compound & symmetry & case & method & remark & result \\
\hline
interstitial oxygen near the 4H-SiC(11$\bar{2}$0)/SiO$_{2}$ interface & - & host a-SiO$_{2}$, depth from interface 1: 0.0 Å, bonded neighbors: 3 Si at q = +2, 2 Si at q = -2 & HISS & one site in one model; one charge is only metastable; the defect moves or rebonds away from this site; the same calculation in HSE06 missed its lab check & (0/-1) charge transition level above the VBM of 4H-SiC 3.96 eV \\
surface reaction O$_{3}$* → O$_{2}$* + O* over Ru(10$\bar{1}$5) at a Me-amd coverage of 2.4 per nm² & - & 1.69 nm² cell, Me-amd: N,N'-dimethylacetamidinate & rev-vdW-DF2 & this method missed its lab check on clean surfaces' barriers; an adsorbed state may be short-lived; it may split as it lands; no saddle, as the path falls straight to the products; a reactant or product has no intact minimum & proposed-path peak energy vs. separately adsorbed products 3.03 eV \\
Si$_{2}$Cl$_{6}$ adsorbed on an IrSi(011) slab (axes b < a < c), Si-terminated and precovered with 19.1 Ir per nm² & - & simulation cell of 1.57 nm² in the surface plane & rev-vdW-DF2 & this method missed its lab check on clean surfaces; the surface itself rearranges & ΔE$_{ads}$ (negative for stable adsorption) -0.85 eV \\
ZB indium monophosphide & - & Se$_{P}$-V$_{In}$ pair, charge -1, spin 1/2, about Cs symmetry, nucleus: P with 4 In at 2.56 to 2.58 Å, 4.06 Å from the atom with the most spin, mean of 2 alike & DD-PBE0 on HSE06 geometries & - & net spin within the atom's Voronoi cell 0.045 electrons \\
α-cristobalite SiO$_{2}$(101) slab bearing 4.9 single silanols (≡Si-OH) per square nanometer of surface & - & band of the O-H stretch of OH bonded to Zr (the 3rd highest in wavenumber of 3 such; one mode per cell) at the reacting site before the step Zr-O-H* + Hf(NMe2)4 → Zr-O-Hf(NMe2)3* + HNMe2 (earlier: ZrCl4 binds at O-H and loses Cl as HCl, then H2O replaces the grafted group's Cl with OH, releasing HCl (three times)), lateral cell size 1.6 nm² & DFT-PBEsol & - & average length of the bonds undergoing the stretching vibration 0.973 angstrom \\
p(2×2)-O/Ir(111) (0.25 ML, fcc hollow) & - & surface O atom (bonded to C of the adsorbate; 2.3 Å above the adsorbate-free surface's top heavy atom) beside reacted Cr(CO)6 (split into C4CrO4 (on Ir), CO2 (with O from the slab, with no bond to the surface) and CO (on Ir)), adsorbed at an areal density of 0.98/nm² & RPBE ΔSCF on r2SCAN+rVV10 geometries & its lab check passed, but had no case like this; other products may be lower & O 1s core-level binding energy relative to E$_{F}$ (calibrated against one experimental peak) 533.39 eV \\
hydroxylated MgO(111) (13.1 bridging OH/nm²) & - & F atom (bonded to 3 Mg of the surface; accepting an H bond from O) of reacted CF2 (split into CHFO (with OH from the slab, with no bond to the surface) and F (on Mg)), adsorbed at an areal density of 1.09/nm² & PBEsol ΔSCF on r2SCAN+rVV10 geometries & not checked against measurements; other products may be lower & F 1s XPS chemical shift referenced to the F atom bonded to C in the free CF$_{2}$ molecule -6.83 eV \\
TaSi$_{2}$ (tantalum disilicide) & No. 180 & Cl bound to the Si vacancy, Cl neighbouring 5 Ta and 7 Si, vacancy creation included, Cl from HCl precursor giving off H$_{2}$, Si removed to its elemental phase & PBEsol on rescaled r2SCAN geometries & not checked against measurements & solution energy E$_{sol}$ excluding zero-point energy 3.65 eV; solution energy E$_{sol}$ with r²SCAN ZPE 3.65 eV \\
β-Si3N4(0001) with 6.0 NH2 and 6.0 NH per nm² & - & band of the symmetric N-H stretch of hydrogen-bonded NH2 bonded to Hf and Si (one mode per cell) at the reacting site before the step N-HfCl3* + N2H4 → N-HfCl2(NHNH2)* + HCl (earlier: HfCl4 binds at N-H and loses Cl as HCl), 1.5 nm² cell & rev-vdW-DF2 & not checked against measurements & out-of-plane IR intensity per cell 8.9 km/mol \\
zinc blende ZnO with Li on 16.7% of the cation sites and Y on 16.7% of the cation sites & - & stress-free, one quasi-random Zn32Li8Y8O48 cell & r2SCAN+rVV10 & - & volume/cation 24.30 Å³ \\
bare Cu(111) surface & - & N atom (in NO2; bonded to 2 O) of reacted HNO3 (split into NO2 (on Cu) and OH (on Cu)), adsorbed at an areal density of 1.14/nm² & RPBE ΔSCF on r2SCAN+rVV10 geometries & other products may be lower & N 1s core-level binding energy relative to E$_{F}$ (calibrated against one experimental peak) 400.50 eV \\
gaseous IF6 & - & name: iodine hexafluoride & G0W0@ωB97X-D3(BJ)//ωB97X-D3(BJ) & not checked against measurements & BE of occupied level 1 (levels counted from the highest, degeneracies grouped) 11.0 eV; BE of occupied level 2 (levels counted from the highest, degeneracies grouped) 15.9 eV; BE of occupied level 3 (levels counted from the highest, degeneracies grouped) 16.5 eV; BE of occupied level 4 (levels counted from the highest, degeneracies grouped) 16.8 eV; BE of occupied level 5 (levels counted from the highest, degeneracies grouped) 17.5 eV; BE of occupied level 6 (levels counted from the highest, degeneracies grouped) 17.6 eV \\
the gas-phase abstraction Rh(EtCp)(CO)2 + OH → Rh(cyclo[C(CHCH3)CHCHCHCH])(CO)2 + H2O & - & - & ωB97X-D3(BJ) & - & entropy of activation at 298 K with respect to the free reactants (doublet channel, 1 bar standard state) -147.0 J/(mol K); ΔZPE‡ (doublet, relative to separated reactants) -6.2 kJ/mol \\
amorphous HfO2 with 6.7 OH per nm² & - & band of the bend of OH bonded to two Hf (mixed with the Hf-O stretch of OH bonded to two Hf; the 5th highest in wavenumber of 5 such; 5 modes per cell) at the reacting site after the step O-H* + O-HfCl3* → (O)2HfCl2* + HCl (earlier: HfCl4 binds at O-H and loses Cl as HCl), 1.2 nm² cell & r2SCAN+rVV10 & such values missed their lab check in r2SCAN+rVV10; one small patch, and a learned potential made the glass; the product may have lower forms & ω$_{harm}$ (intensity-weighted mean) 587 cm^-1; harmonic frequency ω of the deuterated analog (D for H) 467 cm^-1 \\
Ag diffusion along the Σ5 (310)[001] symmetric tilt grain boundary in fcc Rh & - & - & RPBE & the same calculation in r2SCAN missed its lab check & energy of the segregated solute minus that at its most stable site in bulk Rh -0.71 eV \\
Ta2AlC & P63/mmc & N trapped at a vacancy of Ta, N next to 3 Al and 1 Ta, including the vacancy's formation, N taken from NH3 with release of H2, removed Ta referred to the pure element & PBEsol on rescaled r2SCAN geometries & not checked against measurements; a site further from the vacancy may bind it more & solution energy E$_{sol}$ excluding zero-point energy 4.04 eV; solution energy E$_{sol}$ with r²SCAN ZPE 3.65 eV \\